Calculated properties

Hf6C3O2 (C2/m) by PBEsol -> mean density of states in a window of roughly ±0.4 eV centred on EF 0.276 states/eV per atom, G_VRH 127.2 GPa, Hill-averaged Young's modulus 317.9 GPa, Poisson's ratio (Hill) 0.250, longitudinal sound speed in the polycrystalline material 5.355 km/s, vt (polycrystal) 3.093 km/s
PtTe5 (#65), (1 0 0) surface plane, 4.1 Å film by MS-B86bl (remark: doubtful) -> work function φ 4.86 eV
Na4UO5 (#87), (0 0 1) surface plane, 6.9 Å film by PBEsol -> valence band maximum below the vacuum level 3.97 eV
Mg8Bi (I4/mmm), (100) surface, 19.4 Å film by WC (remark: doubtful) -> mean density of states in a window of roughly ±0.2 eV centred on EF 0.389 states/eV per atom
Ti2MoAu (#123) by r2SCAN -> V/N 16.2 Å^3/atom
SnGeSe3 (#14), neutral antisite germanium on the tin sublattice (Ge_Sn), 40-atom cell by DSH -> calculated largest energy gap near the Fermi level 1.709 eV, calculated energy of the lowest unoccupied state relative to the highest occupied state 1.709 eV
Co3Pd (Pm-3m) by MACE-MPA-0 (machine-learned potential) -> G_VRH 101.2 GPa, Hill-averaged Young's modulus 257.4 GPa, elastic stiffness c11 282.4 GPa, elastic stiffness c12 141.2 GPa, elastic stiffness c44 128.7 GPa, Poisson's ratio (Hill) 0.272
CdS (#160), neutral sulfur-site vacancy (V_S) (site 4 of 4), 32-atom cell by optB86b-vdW -> calculated largest energy gap near the Fermi level 1.296 eV, calculated energy of the lowest unoccupied state relative to the highest occupied state 1.296 eV [experimental value: undoped CdS (hexagonal (greenockite)): band gap = 2.42 eV (direct)]